Q: What does PBE+D3(BJ) give for a free-standing 2D crystal of Sb2AsClBr2 in Pmn2_1 (2L) (remark: doubtful: the cells may differ in a second way, such as a distortion that only some of them made, so their differences needn't come from the stated change)?
A: The mean nearest-neighbour distance is 2.748 Å, the separation of the outermost nuclei along the surface normal is 16.76 Å and the mean layer spacing is 8.449 Å.